Simulation summary

Crystal	System	Method	Remark	Core-level Hf 4f7/2 binding energy (from the vacuum level of the adsorbate-free surface, calibrated to one measured line) [eV]
hydroxylated monoclinic HfO2(-111) surface (2.3 terminal OH/nm², 2.3 bridging OH/nm²)	surface Hf atom (bonded to 6 O, and to Ru of the adsorbate; 1.9 Å below the adsorbate-free surface's top heavy atom) beside the adsorbed product of the step O-H* + RuCp2 → O-Ru(C5H5)* + CpH, θ = 0.76 nm⁻²	PBEsol ΔSCF on r2SCAN+rVV10 geometries	its lab check passed, but had no case like this; its calibration, in a metal, may not carry over; the product may have lower forms; less sure for a transition metal in a compound	20.67